Calculated properties

According to GAM, orthorhombic Pb₆Te₃Se₂S (Pmm2) (remark: doubtful: the cell and its end members may not have kept one structure) has an enthalpy of mixing ΔH_mix from the Pmmm end members Pb₂TeSe and Pb₂TeS of -8.949 meV/atom.